{"compound": "dried a-SiO₂ with strained, exposed Si sites and 1.4 free OH/nm²", "system": "reaction O-H* + HfCl4 → O-HfCl3* + HCl at a full inhibitor layer of aniline (bound by aniline → C6H6N* + H*; 1.4 per nm²), less one molecule per cell,, 1.45 nm² of surface per supercell", "method": "optB88-vdW//r²SCAN+rVV10", "remark": "not checked against measurements; one patch of a glass that a learned potential made; the slab has a lower form", "transition-state energy (relative to the separated reactants) [eV]": -0.21, "activation barrier (from the adsorbed state) [eV]": 1.15, "shift of the transition-state energy by the inhibitor (inhibited less uninhibited surface, each at its best site) [eV]": 0.21, "reaction energy (from the separated reactants to the adsorbed products) [eV]": -0.80, "reaction energy (from the separated reactants to the separated products) [eV]": -0.26}
{"compound": "bare W(110)", "system": "reaction Mo(PhEt)2 → C16H19Mo* + H* (by C-H scission; Mo(PhEt)2 = bis(ethylbenzene)molybdenum) at a full inhibitor layer of 3-hexyne (bound by hexyne → C6H9* + ½ H2; 3.4 per nm²), 1.48 nm² cell", "method": "r²SCAN+rVV10", "remark": "not checked against measurements; a structure isn't fully relaxed", "transition-state energy (relative to the separated reactants) [eV]": 1.20, "shift of the transition-state energy by the inhibitor (inhibited less uninhibited surface, each at its best site) [eV]": 5.10, "reaction energy (from the separated reactants to the adsorbed products) [eV]": 0.56}